First-principles data

According to HSE06 hybrid DFT, the (110) face of KSrRhH6 (F-43m, cubic) (10.8-Å-thick slab) has a calculated band gap of 4.25 eV. At the DFT-LDA level, a neutral Hf vacancy (site 1 of 3) in Hf3Ti2Se9Te (P3m1) (45-atom cell, from the pure elements) (remark: doubtful: it includes the strain energy of another functional's geometry) shows an energy of formation of 7.12 eV. At the r2SCAN meta-GGA level, the (001) face of Nb2Mo (I4/mmm, tetragonal) (4.9-Å-thick slab) shows an electron work function of 3.53 eV. According to N12, Bi2Se3O10 (C2/c, monoclinic) (remark: doubtful: it includes the strain energy of another functional's geometry) has a formation energy of -0.99 eV/atom. According to HSE06 hybrid DFT, a neutral Pb vacancy (site 2 of 2) in Pb2TiSnO6 (R3) (30-atom cell) (remark: doubtful: it relaxed to a cell whose proportions differ from the given one's by over 8%) has a calculated largest energy gap near the Fermi level of 3.300 eV and a calculated occupied-unoccupied gap of 3.300 eV. At the GGA-PBEsol level, a sulfur dopant on a nitrogen site in Ta2CN (Cmc2_1, orthorhombic) (1 out of 8) shows a mean density of states in a window of roughly ±0.4 eV centred on EF of 0.480 states/eV per atom. According to GGA-PBEsol, neutral ruthenium on the copper site in RuCo2Cu (I-4m2, tetragonal) (36-atom cell, μi = μi(pure element)) (remark: doubtful) has an energy of formation of -0.53 eV. At the GGA-PBEsol level, Cr2SbTe6 (P-31m, trigonal) (remark: not the ground state) shows a net magnetization of 0.51 Bohr magnetons per atom. At the r2SCAN meta-GGA level, IrAgAuZn6 (Cm, monoclinic) shows a mean density of states in a window of roughly ±0.4 eV centred on EF of 0.248 states/eV per atom and a ΔH_mix relative to IrAu2Zn6 (C2/m) and IrAg2Zn6 (C2/m) of -6.120 meV atom⁻¹. At the HSE06 hybrid DFT level, the (10-10) face of SrAu6Si (R-3m, rhombohedral) (9.7-Å-thick slab) shows an electron work function of 4.19 eV. According to r2SCAN meta-GGA, the (10-10) surface of Zn3Se2Te (P63mc) (3.5 Å film) has an E_vac − E_CBM of 3.20 eV. According to r²SCAN+D3(BJ), the (110) face of CuGeP2 (I-42d, tetragonal) (3.7-Å-thick slab) has a mean density of states in a window of roughly ±0.2 eV centred on EF of 0.609 states/eV per atom. At the GGA-PBEsol level, the (001) surface of α-TeVO4 (P21/c) (12.1 Å film) shows an E_vac − E_CBM of 4.46 eV. According to r²SCAN+SOC, a rhodium dopant on a germanium site in A15-type V3Ge (1 out of 8) has a substitution energy of 0.10 eV. At the GGA-PBEsol level, BeTl2SiTe4 (I-42m, tetragonal) shows an average volume per atom of 28.1 Å^3/atom. At the HSE06 hybrid DFT level, a neutral Co vacancy (next to 5 Co, 2 Ni and 6 Ti) in Ti5Co6Ni (C2/m) (24-atom cell, from the pure elements) (remark: doubtful: it includes the strain energy of another functional's geometry) shows an energy of formation of 0.43 eV.